First-principles data

| Formula | Symmetry | Method | Net magnetic moment [μB/atom] |
|---|---|---|---|
| IrCoSb5As | C2/m | r2SCAN | 0.00 |
| bixbyite In2O3 | Ia-3 | r²SCANh | 0.00 |
| RuFe3S8 | P2/m | r²SCAN+rVV10 | 0.00 |
| ZnTiK2Si2 | P-4m2 | r²SCANh | 0.00 |